SCAN run on RuFe2Pt (space group P4/mmm, No. 123) (remark: not the ground state) finished: electronic DOS in a window of about ±0.2 eV centered on the Fermi energy = 0.973 states/eV per atom, electron spin polarization in an energy window around EF = -54.77 %, largest on-site spin moment = 3.364 μB
DFT (r2SCAN) run on TiWRuCu (space group P4mm, No. 99) finished: electronic DOS in a window of about ±0.2 eV centered on the Fermi energy = 0.401 states/eV per atom, mean Fermi speed = 4.074 10⁵ m/s
DFT (PBEsol) run on Fe3Al (space group Fm-3m) finished: electronic DOS in a window of about ±0.2 eV centered on the Fermi energy = 0.889 states/eV per atom, mean Fermi speed = 2.511 10⁵ m/s, electron spin polarization in an energy window around EF = -45.88 %, largest on-site spin moment = 2.395 μB; vs lab value: ordered moment 1.46 μB (for Fe, Fe II site, average)
DFT (PBE) run on Zn4ReGa (space group F-43m) finished: electronic DOS in a window of about ±0.2 eV centered on the Fermi energy = 0.681 states/eV per atom
DFT (PBE) run on PtSn4 (space group Ccce, No. 68) finished: electronic DOS in a window of about ±0.2 eV centered on the Fermi energy = 0.338 states/eV per atom
DFT (PBEsol) run on In2AlAsSb2 (space group P3m1) (remark: doubtful) finished: electronic DOS in a window of about ±0.2 eV centered on the Fermi energy = 0.045 states/eV per atom
revPBE run on SnReS2Se2 (space group P3m1, No. 156) finished: electronic DOS in a window of about ±0.2 eV centered on the Fermi energy = 0.395 states/eV per atom, electron spin polarization in an energy window around EF = 55.12 %, largest on-site spin moment = 0.948 μB
rev-vdW-DF2 run on WRuP2Cl2 (space group P-6m2) finished: electronic DOS in a window of about ±0.2 eV centered on the Fermi energy = 0.462 states/eV per atom
DFT (r2SCAN) run on MoAlN (space group P4/nmm, No. 129) finished: electronic DOS in a window of about ±0.2 eV centered on the Fermi energy = 0.408 states/eV per atom
DFT (PBEsol) run on NbSnTe4, sheet finished: electronic DOS in a window of about ±0.2 eV centered on the Fermi energy = 0.302 states/eV per atom
DFT (r2SCAN) run on ordered TaS0.5Se1.5 (space group P3m1, No. 156) finished: electronic DOS in a window of about ±0.2 eV centered on the Fermi energy = 0.733 states/eV per atom
DFT (PBE) run on SrFe2HfO6 (space group R32) (remark: not the ground state) finished: electronic DOS in a window of about ±0.2 eV centered on the Fermi energy = 0.471 states/eV per atom, electron spin polarization in an energy window around EF = -67.14 %, largest on-site spin moment = 2.684 μB
TPSS run on Co2ZrSi6 (space group P-3m1, No. 164), under biaxial strain of -2% in the (11-20) plane finished: electronic DOS in a window of about ±0.2 eV centered on the Fermi energy = 0.312 states/eV per atom
DFT (LDA) run on Au2In (space group P6_3/mmc, No. 194) finished: electronic DOS in a window of about ±0.2 eV centered on the Fermi energy = 0.279 states/eV per atom
DFT (PBE) run on CaMnSb2 (space group I4/mmm, No. 139), fixed BaMnSb2 cell finished: electronic DOS in a window of about ±0.2 eV centered on the Fermi energy = 0.699 states/eV per atom, electron spin polarization in an energy window around EF = -30.24 %, largest on-site spin moment = 3.950 μB
DFT (PBEsol) run on CoCuGaSb (space group Pmc2_1, No. 26) finished: electronic DOS in a window of about ±0.2 eV centered on the Fermi energy = 0.336 states/eV per atom